* Rb3VTe3Se (No. 160): r2SCAN+rVV10 shifted to the HSE06 gap static index of refraction (electronic only) 2.42, electronic dielectric constant 5.84, refractive index n (λ = 589 nm) 2.80, birefringence in the long-wavelength limit 0.142, Δn at 589 nm 0.085, direct optical absorption onset E_onset at 1 μm⁻¹ 1.52 eV
* bismuth magnesium titanate (No. 99): r2SCAN shifted to the HSE06 gap static index of refraction (electronic only) 2.34, electronic dielectric constant 5.49, refractive index n (λ = 589 nm) 2.45, birefringence in the long-wavelength limit 0.153, Δn at 589 nm 0.193, direct optical absorption onset E_onset at 1 μm⁻¹ 3.40 eV
* NbSbF10 (No. 2): r2SCAN+rVV10 shifted to the HSE06 gap static index of refraction (electronic only) 1.52, electronic dielectric constant 2.30, refractive index n (λ = 589 nm) 1.53, birefringence in the long-wavelength limit 0.048, Δn at 589 nm 0.051, constringence 64
* Cs5OBrCl2 (No. 71): r2SCAN+rVV10 shifted to the HSE06 gap static index of refraction (electronic only) 1.64, electronic dielectric constant 2.69, refractive index n (λ = 589 nm) 1.67, birefringence in the long-wavelength limit 0.025, Δn at 589 nm 0.030, direct optical absorption onset E_onset at 1 μm⁻¹ 3.81 eV
* SrInBr2Cl (No. 11): r2SCAN+rVV10 shifted to the HSE06 gap static index of refraction (electronic only) 1.97, electronic dielectric constant 3.87, refractive index n (λ = 589 nm) 2.05, birefringence in the long-wavelength limit 0.032, Δn at 589 nm 0.044, constringence 16
* ScNbPd2Sn2 (Pmn21): r2SCAN shifted to the HSE06 gap static index of refraction (electronic only) 4.51, electronic dielectric constant 20.4, refractive index n (λ = 589 nm) 5.06, birefringence in the long-wavelength limit 0.034, Δn at 589 nm 1.032, direct optical absorption onset E_onset at 1 μm⁻¹ 1.18 eV
* C6Br2F4 (No. 14): r2SCAN+rVV10 shifted to the HSE06 gap static index of refraction (electronic only) 1.76, electronic dielectric constant 3.09, refractive index n (λ = 589 nm) 1.80, birefringence in the long-wavelength limit 0.222, Δn at 589 nm 0.243, constringence 26
* Sr2NiTeO6 (Fm-3m): r2SCAN+U shifted to the HSE06 gap static index of refraction (electronic only) 1.94, electronic dielectric constant 3.77, refractive index n (λ = 589 nm) 1.98, constringence 34, direct optical absorption onset E_onset at 1 μm⁻¹ 4.50 eV, calculated absorption threshold measured from the band-gap energy 0.91 eV
* CaLaCoNbO6 (Pc): r2SCAN+U shifted to the HSE06 gap static index of refraction (electronic only) 2.15, electronic dielectric constant 4.64, refractive index n (λ = 589 nm) 2.22, birefringence in the long-wavelength limit 0.024, Δn at 589 nm 0.029, constringence 25
* SrAg2Te2 (No. 15): r2SCAN+rVV10 shifted to the HSE06 gap static index of refraction (electronic only) 2.74, electronic dielectric constant 7.50, refractive index n (λ = 589 nm) 3.17, birefringence in the long-wavelength limit 0.312, Δn at 589 nm 0.573, direct optical absorption onset E_onset at 1 μm⁻¹ 2.14 eV
* Hg2CdS3 (No. 9): r2SCAN+rVV10 shifted to the HSE06 gap static index of refraction (electronic only) 2.72, electronic dielectric constant 7.42, refractive index n (λ = 589 nm) 2.72, birefringence in the long-wavelength limit 0.008, Δn at 589 nm 0.012, direct optical absorption onset E_onset at 1 μm⁻¹ 0.97 eV
* ordered Mg0.5Cd0.5Te (No. 156): r2SCAN shifted to the HSE06 gap with spin–orbit coupling static index of refraction (electronic only) 2.78, electronic dielectric constant 7.72, refractive index n (λ = 589 nm) 3.19, birefringence in the long-wavelength limit 0.138, Δn at 589 nm 0.222, direct optical absorption onset E_onset at 1 μm⁻¹ 1.73 eV
* AuRhCl4 (No. 15): r2SCAN+rVV10 shifted to the HSE06 gap static index of refraction (electronic only) 2.14, electronic dielectric constant 4.56, refractive index n (λ = 589 nm) 2.27, birefringence in the long-wavelength limit 0.131, Δn at 589 nm 0.167, constringence 9.7
* C24H38Br2NiO2P2 (No. 2): r2SCAN+rVV10 shifted to the HSE06 gap static index of refraction (electronic only) 1.73, electronic dielectric constant 2.98, refractive index n (λ = 589 nm) 1.76, birefringence in the long-wavelength limit 0.131, Δn at 589 nm 0.147, constringence 31
* Rb2AgBrF3 (No. 38): r2SCAN shifted to the HSE06 gap static index of refraction (electronic only) 1.75, electronic dielectric constant 3.07, birefringence in the long-wavelength limit 0.394, Δn at 589 nm 1.516, direct optical absorption onset E_onset at 1 μm⁻¹ 1.93 eV, calculated absorption threshold measured from the band-gap energy 0.13 eV
* Ca2CdSbP (No. 36): r2SCAN+rVV10 shifted to the HSE06 gap static index of refraction (electronic only) 3.10, electronic dielectric constant 9.62, refractive index n (λ = 589 nm) 3.73, birefringence in the long-wavelength limit 0.154, Δn at 589 nm 0.364, direct optical absorption onset E_onset at 1 μm⁻¹ 1.74 eV
* barite-type calcium sulphate: r2SCAN shifted to the HSE06 gap static index of refraction (electronic only) 1.67, electronic dielectric constant 2.77, refractive index n (λ = 589 nm) 1.68, birefringence in the long-wavelength limit 0.023, Δn at 589 nm 0.024, constringence 79; vs experiment: CaSO4 (anhydrite, Cmcm): refractive index 1.575 (at 589 nm, single listed index), electronic permittivity 2.5 (polycrystal, optical frequencies), size of the birefringence 0.044 (at 589 nm, gamma minus alpha)
* Cs2PuBr5Cl (No. 107): r2SCAN+rVV10 shifted to the HSE06 gap static index of refraction (electronic only) 1.87, electronic dielectric constant 3.50, refractive index n (λ = 589 nm) 1.96, birefringence in the long-wavelength limit 0.021, Δn at 589 nm 0.030, direct optical absorption onset E_onset at 1 μm⁻¹ 2.53 eV
* Zn2InSbO6 (No. 146): r2SCAN shifted to the HSE06 gap static index of refraction (electronic only) 1.97, electronic dielectric constant 3.89, refractive index n (λ = 589 nm) 2.02, birefringence in the long-wavelength limit 0.033, Δn at 589 nm 0.033, constringence 29
* Na2Y(CO3)2(OH) (C2/c): r2SCAN+rVV10 shifted to the HSE06 gap static index of refraction (electronic only) 1.60, electronic dielectric constant 2.57, refractive index n (λ = 589 nm) 1.62, birefringence in the long-wavelength limit 0.069, Δn at 589 nm 0.072, constringence 64
* CeNiV2O8 (No. 164): r2SCAN+U shifted to the HSE06 gap static index of refraction (electronic only) 2.11, electronic dielectric constant 4.46, refractive index n (λ = 589 nm) 2.20, birefringence in the long-wavelength limit 0.145, Δn at 589 nm 0.145, constringence 16
* Ca2CuO2Br2 (No. 139): r2SCAN+rVV10 shifted to the HSE06 gap static index of refraction (electronic only) 1.99, electronic dielectric constant 3.97, refractive index n (λ = 589 nm) 2.08, birefringence in the long-wavelength limit 0.223, Δn at 589 nm 0.303, constringence 14
* Cs3Rb2NpS6 (No. 12): r2SCAN+rVV10 shifted to the HSE06 gap static index of refraction (electronic only) 2.16, electronic dielectric constant 4.67, refractive index n (λ = 589 nm) 2.58, birefringence in the long-wavelength limit 0.048, Δn at 589 nm 0.136, direct optical absorption onset E_onset at 1 μm⁻¹ 2.31 eV
* In2SiF6 (P-3m1): r2SCAN shifted to the HSE06 gap static index of refraction (electronic only) 1.78, electronic dielectric constant 3.17, refractive index n (λ = 589 nm) 1.83, birefringence in the long-wavelength limit 0.026, Δn at 589 nm 0.028, constringence 20